Task: estimate the PBEsol result for Li6PbSi (space group P3m1, no. 156).
Answer: calculated energy band gap 0.00 eV

Task: estimate the r2SCAN+rVV10 result for CsBi2ClF6 (space group R-3m, no. 166).
Answer: calculated energy band gap 4.48 eV